a-SiO2 (4.1 OH/nm²), bis(acetylacetonato)dicarbonylruthenium adsorbed on a full inhibitor layer of acetic acid (bound by AcOH + OH* → C2H3O2* + H2O; 3.4 per nm²), 1.45 nm² supercell by transition-state theory on ωB97M-V//r2SCAN+rVV10 (remark: not checked against measurements; crowded by its periodic images; one patch of a glass that a learned potential made; the slab has a lower form; with estimated vibrations) → Ea(molecular desorption, 250 °C) in the Arrhenius rate law 1.08 eV, log10 k_des (k_des in s⁻¹) for desorption of the intact molecule at 150 °C 5.8, log10 k_des (k_des in s⁻¹) for desorption of the intact molecule at 250 °C 8.3, log10 k_des (k_des in s⁻¹) for desorption of the intact molecule at 350 °C 10.0